Formula & Case & Theory & Remark & Length of the new Br-Si bond in the product [Å] & Length of the new S-O bond in the product [Å] \\
\hline
amorphous SiO$_{2}$ with a free OH coverage of 1.4 per nm² & ligand transfer O* + SOBr2 → O-SOBr* + Br*, which hands Br to a top Si atom (originally bonded to 4 O), surface area of 1.45 nm² per cell & r2SCAN+rVV10 & one patch of a glass that a learned potential made; the site is in a strained three-membered ring; the surface is metastable, as it has a lower form & 2.24 & 1.63 \\